{"formula": "monoclinic ordered Cd₀.₇₅Zn₀.₂₅Se₀.₇₅Te₀.₂₅", "sg": "No. 8", "case": "at a pressure of 3 GPa", "xc": "LDA", "calculated energy gap [eV]": 0.29}